[r2SCAN (on a learned potential's structures, which DFT didn't relax again where its forces were small, with any size correction from that potential's own relaxations)] CaAl₂O₄ [P2₁/m, no. 11]: O vacancy migration barrier along the lowest-energy path = 1.03 eV
[HSE06] Rb₂InGe₄As₇ [Cm, no. 8]: calculated bandgap energy = 0.06 eV
[r2SCAN] HgCd₅O₆ [C2/m, no. 12]: atomic volume = 13.3 Å³ per atom
[HSE06 with spin-orbit coupling where it matters, at 300 K] Ba8Ti3Nb4O24 [P3m1]: density of states effective mass for electrons mde with the HSE06 hybrid functional = 1.38 m_0